| Compound | Symmetry | Theory | Remark | top zone-centre optical mode [cm^-1] |
|---|---|---|---|---|
| LiNaS2 | C2/m | PBEsol | without LO-TO splitting | 471 |
| CdPbTe2 | R-3m | PBEsol | without LO-TO splitting | 114 |
| Nb2AsP | Imm2 | PBEsol | without LO-TO splitting | 378 |
| Zn5Se2Te3 | R3m | PET-MAD-S 1.6+D3(BJ) (machine-learned potential) | without LO-TO splitting | 231 |
| NiFeYSi2 | I-4m2 | PBEsol | without LO-TO splitting | 416 |
| Sn4CuAu3 | C2/m | PET-OMAD-S (machine-learned potential) | without LO-TO splitting | 204 |
| RuPdGeSi | P21 | PET-MAD-S 1.6 (machine-learned potential) | without LO-TO splitting | 322 |
| Pt2TiZrSi2 | Pmn21 | PBE | without LO-TO splitting | 407 |
| NiCuTe2 | P-3m1 | PET-OMat-S (machine-learned potential) | without LO-TO splitting | 170 |
| CoIrSi2 | P21 | PET-OMat-S (machine-learned potential) | without LO-TO splitting | 414 |
| CuRh | P-6m2 | SevenNet-0 (machine-learned potential) | without LO-TO splitting | 242 |
| Ga2In3Sb5 | C2 | SevenNet-0+D3(BJ) (machine-learned potential) | without LO-TO splitting | 184 |
| ZnMgHF3 | Cmcm | PBEsol | without LO-TO splitting | 1676 |
| ZnCd3Se2Te2 | Cm | PBE | without LO-TO splitting | 191 |
| AuCoAs2 | P-3m1 | SevenNet-l3i5 (machine-learned potential) | without LO-TO splitting | 239 |
| In2TeSe | P4/mmm | SevenNet-0 (machine-learned potential) | without LO-TO splitting | 103 |
| VGaC2 | P3m1 | PBEsol | without LO-TO splitting | 693 |
| FeNi6 | C2/m | EAM (force field) | without LO-TO splitting | 307 |
| ZnSnSe2 | R3m | MACE-MPA-0+D3(BJ) (machine-learned potential) | without LO-TO splitting | 220 |
| IrSbS | Pmn21 | LDA | without LO-TO splitting | 367 |
| MoWN2 | P3m1 | SevenNet-l3i5 (machine-learned potential) | without LO-TO splitting | 695 |
| NbHf5C6 | C2/m | PET-MAD-S 1.6 (machine-learned potential) | without LO-TO splitting | 674 |
| InAuSeTe | R3m | PET-OMat-S (machine-learned potential) | without LO-TO splitting | 154 |
| ZnSnBi2 | R3m | PET-OMat-S (machine-learned potential) | without LO-TO splitting | 162 |